Calculated properties

DFT (PBEsol) gives trigonal Hf₃O₈Sn [P3m1] ((101̄0) plane strained biaxially by -3%) a lattice constant c of 9.982 angstrom, a ρ_calc of 3.735 g/cc, a mean nearest-neighbor separation of 1.917 angstrom, a shortest Hf–neighbor distance in the first coordination shell of 1.903 angstrom, a longest Hf bond length in the first coordination shell of 1.939 angstrom and an εzz (z normal to the (101̄0) plane) of 4.270 %. rev-vdW-DF2 gives β-tin selenide (remark: doubtful) a lattice constant c of 4.273 angstrom. rev-vdW-DF2 gives orthorhombic As₅B₃In₂ [Fmm2] (pressurized to 0.5 GPa) a lattice constant c of 6.948 angstrom and a ρ_calc of 5.531 g/cc. DFT (PBEsol) gives KSc2CuO4 [C2/m] (at 8 GPa) (remark: doubtful) a lattice constant c of 5.375 angstrom and a longest Sc bond length in the first coordination shell of 2.145 angstrom. DFT (PBE) predicts that tetragonal Ga₂Pd [I4/mcm] (remark: doubtful) has a lattice constant c of 5.522 angstrom. PBE+D3(BJ) gives BaCl2 [P-3m1] (remark: doubtful) a lattice constant c of 5.314 angstrom. DFT (PBEsol) predicts that rhombohedral ordered Hg₀.₅Zn₀.₅S [R3m] ((112̄0) plane strained biaxially by -2.4%) has a lattice constant c of 19.19 angstrom, a ρ_calc of 6.317 g/cc, a mean nearest-neighbor separation of 2.352 angstrom, a shortest Zn–neighbor distance in the first coordination shell of 2.286 angstrom, a longest Zn bond length in the first coordination shell of 2.382 angstrom and an εzz (z normal to the (112̄0) plane) of 2.536 %. When unstrained CSnZr2 (211 MAX phase, P63/mmc) is measured, a = 3.358, c = 14.57 Å and the density is 7.16 g/cm³ (theoretical density from lattice parameters). DFT (r2SCAN) gives CSnZr₂ MAX phase (uniaxial strain ε = +1.6% along [112̄0]) a lattice constant c of 14.57 angstrom, a ρ_calc of 7.127 g/cc, a mean nearest-neighbor separation of 2.506 angstrom, a shortest Zr–neighbor distance in the first coordination shell of 2.307 angstrom, a longest Zr bond length in the first coordination shell of 2.329 angstrom and a ⟨ε⊥⟩ of -0.379 %.